{"formula": "Si on C's site near the interface of SiO2 on 4H-SiC(11-20)", "case": "6.8 Å into the 4H-SiC from interface 2, at a site bonded to 4 Si", "xc": "HSE06", "remark": "one site in one model; this method missed its lab check", "vertical transition level for charge +1 to 0 above the VBM of 4H-SiC [eV]": 0.65, "E_rel (q: +1 → 0, after the vertical transition) [eV]": 0.38, "vertical transition level for charge 0 to +1 above the VBM of 4H-SiC [eV]": -0.03, "E_rel (q: 0 → +1, after the vertical transition) [eV]": 0.30, "ΔQ (+1/0) [amu^½ Å]": 0.9}